Computed values

half-Heusler YNiBi (110) surface, YNiBi termination above YNiBi by r²SCAN -> surface formation energy 1.21 J/m2
chalcopyrite zinc germanium arsenide, hydrogen interstitial defect (H_i) by DD-RSH-CAM -> charge-state transition level (+1/-1) referenced to the VBM 0.84 eV, charge-state transition level (+1/-1) under the CBM 0.33 eV
arsenic triselenide in C2/m, substitutional phosphorus on the selenium site (P_Se), Wyckoff position 4i (0.27, 0, 0.33), at the chemical potential limit that most favours the defect by r2SCAN+rVV10 with HSE06 band edges -> charge-state +1 formation energy (E_F at the VB maximum) 0.82 eV, charge-state -1 formation energy (E_F at the VB maximum) 1.14 eV
3C-silicon carbide in F-43m, substitutional ruthenium on the silicon site (Ru_Si) by HSE06 -> charge-state transition level (+2/+1) referenced to the VBM 0.03 eV, charge-state transition level (+2/+1) under the CBM 2.20 eV, charge-state transition level (+1/0) referenced to the VBM 0.80 eV, donor ionization energy (+1/0) 1.43 eV
calcite-type magnesium carbonate, lithium interstitial defect (Li_i) by r2SCAN with HSE06 band edges (remark: further charges may be stable) -> charge-state transition level (+1/0) referenced to the VBM 4.98 eV, donor ionization energy (+1/0) 2.19 eV
indium telluride chloride (100) surface in P21/c, TeCl termination above In, from the bulk band edges by r2SCAN+rVV10 -> ionization potential (IP) 6.46 eV
feldspar-type SrGa2Si2O8, substitutional magnesium on the gallium site (Mg_Ga), 8f site, fractional coordinates 0.13, 0.07, 0.88 by r2SCAN with HSE06 band edges (remark: further charges may be stable) -> acceptor ionization energy (0/-1) 2.07 eV, charge-state transition level (0/-1) under the CBM 3.79 eV
SnGeS3 in P21/c, substitutional nitrogen on the sulfur site (N_S), Wyckoff position 4e (0.05, 0.68, 0.92), at the chemical potential limit most favorable to the defect by r2SCAN+rVV10 with HSE06 band edges (remark: further charges may be stable) -> charge-state +1 formation energy (E_F at the VB maximum) 3.29 eV, charge-state 0 formation energy (E_F at the VB maximum) 2.61 eV, charge-state -1 formation energy (E_F at the VB maximum) 2.80 eV
Ni2FeSe4 (100) surface in C2/m, Ni termination above Se by r²SCAN -> surface formation energy 0.41 J/m2
tetragonal strontium stannate by r²SCAN -> minimum Sn–O interatomic distance 2.05 angstrom, minimum Sr–O interatomic distance 2.60 angstrom
rock-salt calcium sulfide in Fm-3m, substitutional lithium on the calcium site (Li_Ca) by r2SCAN with HSE06 band edges (remark: further charges may be stable) -> number of unpaired electrons (q = 0) 1, number of unpaired electrons (q = -1) 0.00
KNa2P3O9 in P-1, vacant potassium site (Va_K) by HSE06 (remark: further charges may be stable) -> acceptor ionization energy (0/-1) 0.66 eV, charge-state transition level (0/-1) under the CBM 6.50 eV
α-VO(TeO3), (001)-oriented surface, O termination above OTe by r2SCAN+U -> surface formation energy 0.53 J/m2
MnP-type iridium monosilicide (011) surface, Si termination above Ir by r²SCAN -> surface formation energy 1.67 J/m2
CrNpSe4 in P2/m by r2SCAN+rVV10 -> distance to the convex hull 136 meV/atom, E_coh 4.29 eV atom⁻¹, density ρ 6.69 g cm⁻³, formation enthalpy with spin-orbit coupling -1.057 eV atom⁻¹
Ge2TeSe in Pmc21, (010) surface, ending in GeTe over GeSe, from the bulk band edges by HSE06 -> ionization potential (IP) 4.72 eV
cuprite cuprous oxide, substitutional sulfur on the oxygen site (S_O), at the allowed chemical potentials that minimize its formation energy by r2SCAN with HSE06 band edges -> charge-state 0 formation energy (E_F at the VB maximum) 0.99 eV
ZB indium phosphide, zinc–zinc complex (Zn_In–Zn_In) by HSE06 (remark: the host may rearrange around Zn_In–Zn_In(0)) -> charge-state transition level (0/-2) referenced to the VBM 0.24 eV, charge-state transition level (0/-2) under the CBM 1.11 eV
C14H14Br2N4Pb in P2/c by HSE06 -> calculated bandgap in the monolayer limit 2.09 eV
BaNb2O4 in Pbcm, C on O's site, site 4d at 0.48 0.65 0.25, in the growth that favours it most by r2SCAN with HSE06 band edges (remark: further charges may be stable) -> charge-state -2 formation energy (E_F at the VB maximum) 3.89 eV
Pd3B in Pnma, neutral Pd vacancy, site 8d at 0.18 0.07 0.68, Pd-rich by r²SCAN -> defect formation enthalpy ΔH_f 1.51 eV
thenardite-type silver sulfate, hole self-trapping by r²SCAN -> polaron stabilization energy 0.59 eV, level position above the VBM 1.77 eV, lattice distortion energy 1.18 eV, hopping activation energy E_a 0.25 eV
zinc-blende gallium phosphide, oxygen–oxygen complex (O_P–O_P) by HSE06 (remark: the host may rearrange around O_P–O_P(0)) -> charge-state transition level (+2/0) referenced to the VBM 0.62 eV, charge-state transition level (+2/0) under the CBM 1.61 eV, charge-state transition level (0/-2) referenced to the VBM 2.11 eV, charge-state transition level (0/-2) under the CBM 0.13 eV
perovskite SrBiO3 (10-1) surface, O termination above O and O, from the bulk band edges by r²SCAN -> ionization potential (IP) 4.48 eV
SrSi(AsO4)2 in C2/m, (112) surface, ending in O over O and As, from the bulk band edges by HSE06 -> electron affinity χ 3.93 eV
MgHg2CdTe4 in I-42m, substitutional lanthanum on the mercury site (La_Hg), at the allowed chemical potentials that minimize its formation energy by r2SCAN+rVV10 with HSE06 band edges -> charge-state +1 formation energy (E_F at the VB maximum) 0.78 eV, charge-state 0 formation energy (E_F at the VB maximum) 1.89 eV, charge-state -1 formation energy (E_F at the VB maximum) 3.21 eV
niobium arsenide in I41md, dilute solid solution of silicon by r²SCAN (remark: it replaces As; with a chemical potential of -1.25 eV for the replaced atom) -> heat of solution with respect to the pure elemental solute -0.25 eV
C in Fd-3m, Be on C's site next to P on C's site by HSE06 -> charge-state transition level (+1/0) referenced to the VBM 1.20 eV, donor ionization energy (+1/0) 4.10 eV, acceptor ionization energy (0/-1) 1.76 eV, charge-state transition level (0/-1) under the CBM 3.54 eV
YSc5N6 in C2/m, substitutional carbon on the nitrogen site (C_N), atomic position 4i: 0.26, 0, 0.74 by r2SCAN with HSE06 band edges -> acceptor ionization energy (0/-1) 0.42 eV, charge-state transition level (0/-1) under the CBM 0.53 eV
RbMnF4·H2O (101) surface in C2/c, Rb termination above FH by r2SCAN+U -> site-projected magnetic moment of the outermost Mn atoms 3.24 Bohr magnetons
rhombohedral Sb2Te3 in R-3m, interstitial Fe by r2SCAN+rVV10 with HSE06 band edges (remark: further charges may be stable) -> charge-state transition level (+2/+1) referenced to the VBM 0.10 eV, charge-state transition level (+2/+1) under the CBM 0.33 eV, charge-state transition level (+1/0) referenced to the VBM 0.38 eV, donor ionization energy (+1/0) 0.06 eV
Na2CaZrSi2O7F2 in P21/c, substitutional magnesium on the sodium site (Mg_Na), atomic position 4e: 0.11, 0.07, 0.12 by HSE06 -> charge-state transition level (+1/0) referenced to the VBM 5.92 eV, donor ionization energy (+1/0) 0.81 eV